Computed values

baddeleyite-type HfO2, pair made of an oxygen interstitial and hydrogen at an interstitial site, charge 0, spin 1/2, about C1 symmetry, nucleus: Hf with 8 O at 2.04 to 2.30 Å, 2.18 Å from the atom with the most spin | PBEsol on HSE06 geometries (remark: this charge is never the stable one; the isotropic part lacks core polarization) | isotropic component of the ¹⁷⁷Hf hyperfine tensor: -18.2 MHz | ¹⁷⁷Hf anisotropic hyperfine parameter b (A∥ = a + 2b): -0.74 MHz